We ran GFN1-xTB (tight binding) on tetragonal TiSi₃C₄ (space group P-4m2, no. 115) (-1% (001) biaxial strain) and found that its volume is 11 Å³ per atom.

When rock-salt SnAs (space group Fm-3m, no. 225) (under an applied pressure of 3 GPa) is calculated with PBEsol, the volume is 22 Å³ per atom.